First-principles data

1. Rb₂W₃O₉(TeO₃) in P31c, trigonal: at 0 K, r²SCAN+rVV10 largest clamped Pockels coefficient r 13.48 pm/V, largest clamped n³r 112.3 pm/V, clamped n³r over the permittivity along the field in the best direction 8.04 pm/V
2. RbNaCd3O4 in Cm: at 0 K, r²SCAN largest clamped Pockels coefficient r 5.27 pm/V, clamped n³r over the permittivity along the field in the best direction 4.43 pm/V, largest clamped n³r 45.5 pm/V
3. cristobalite-type boron arsenate: at 0 K, r²SCAN+rVV10 largest clamped Pockels coefficient r 2.22 pm/V, largest clamped n³r 10.9 pm/V, clamped n³r over the permittivity along the field in the best direction 1.98 pm/V
4. CaSnN₂ in Pna2₁, orthorhombic: at 0 K, r²SCAN largest clamped Pockels coefficient r 1.21 pm/V, largest clamped n³r over the permittivity along the field 1.36 pm/V, clamped n³r in the best direction 15.9 pm/V
5. MgAl₂Te₄ in I4̄, tetragonal: at 0 K, r²SCAN largest clamped Pockels coefficient r 3.50 pm/V, clamped n³r in the best direction 54.6 pm/V, largest clamped n³r over the permittivity along the field 6.47 pm/V
6. ZnTe in F-43m: at 0 K, r²SCAN largest clamped Pockels coefficient r 4.50 pm/V, clamped n³r in the best direction 98.8 pm/V, largest clamped n³r over the permittivity along the field 9.39 pm/V
7. Cu2ZnSiTe4 in I-4: at 0 K, r²SCAN+rVV10 largest clamped Pockels coefficient r 5.59 pm/V, largest clamped n³r 203.4 pm/V, clamped n³r over the permittivity along the field in the best direction 16.42 pm/V
8. NaLiZn3O4 in Cm: at 0 K, r²SCAN largest clamped Pockels coefficient r 3.78 pm/V, clamped n³r over the permittivity along the field in the best direction 1.61 pm/V, largest clamped n³r 27.3 pm/V
9. Au2O(SeO3)2 in Pba2: at 0 K, r²SCAN+rVV10 largest clamped Pockels coefficient r 1.57 pm/V, largest clamped n³r 15.3 pm/V, clamped n³r over the permittivity along the field in the best direction 2.86 pm/V
10. sulvanite Cu₃NbTe₄: at 0 K, r²SCAN+rVV10 largest clamped Pockels coefficient r 1.43 pm/V, largest clamped n³r 41.1 pm/V, clamped n³r over the permittivity along the field in the best direction 4.21 pm/V
11. In₂Se₅ in C2/m, monoclinic: at 0 K, the Pockels tensor largest clamped Pockels coefficient r 0.00 pm/V, clamped n³r over the permittivity along the field in the best direction 0.00 pm/V, largest clamped n³r 0.00 pm/V
12. CuAlSeS in I2₁2₁2₁, orthorhombic: at 0 K, r²SCAN largest clamped Pockels coefficient r 0.35 pm/V, largest clamped n³r over the permittivity along the field 0.69 pm/V, clamped n³r in the best direction 5.8 pm/V
13. HfOS in P213: at 0 K, r²SCAN+rVV10 largest clamped Pockels coefficient r 2.89 pm/V, largest clamped n³r 48.4 pm/V, clamped n³r over the permittivity along the field in the best direction 3.18 pm/V
14. Mg₃HgTe₄ in P4̄3m, cubic: at 0 K, r²SCAN largest clamped Pockels coefficient r 7.42 pm/V, largest clamped n³r over the permittivity along the field 11.58 pm/V, clamped n³r in the best direction 117.4 pm/V
15. BaSr₃Sn₄O₁₂ in Pm, monoclinic: at 0 K, r²SCAN largest clamped Pockels coefficient r 0.48 pm/V, clamped n³r over the permittivity along the field in the best direction 0.21 pm/V, largest clamped n³r 4.0 pm/V
16. MgZn4O5 in P3m1: at 0 K, r²SCAN largest clamped Pockels coefficient r 3.96 pm/V, largest clamped n³r over the permittivity along the field 3.55 pm/V, clamped n³r in the best direction 30.7 pm/V